Calculated properties

- amorphous InGaZnO₄ (a-InGaZnO₄), Ga atom (bonded to 6 O; 3.51 Å from the defect) at an O vacancy holding one H (charge -1; as H on metal; the missing O was bonded to 1 In, 1 Ga and 1 Zn; nearest metals Ga at 1.8 Å, Zn at 2.1 Å, In at 2.6 Å, Zn at 2.7 Å and Zn at 3.3 Å): DFT-r2SCAN (remark: such values missed their lab check; a learned potential made the glass; it may ionize in a larger cell; metals trap two of the electrons, and in HSE06 such forms are almost never as stable as charge +1; includes a lasting rearrangement of the glass) nuclear quadrupole coupling constant C_Q of ⁷¹Ga 17.1 MHz, EFG asymmetry parameter η 0.54